According to HSE06-D3(BJ)//r²SCAN+rVV10, the reaction O-H* + WCl5 → O-WCl4* + HCl (first ligand exchange) on SiO2(101) surface (α-cristobalite) bearing 4.9 OH/nm² as single silanols (cell cross-section 1.63 nm² parallel to the surface) (remark: r2SCAN+rVV10 missed its lab check on barriers; a higher saddle may lie on the way; no saddle was found) has a reaction barrier referenced to the starting point of the path of 0.58 eV and an Ea,overall incl. desorption (largest energy increase from any state to a later one) of 0.58 eV.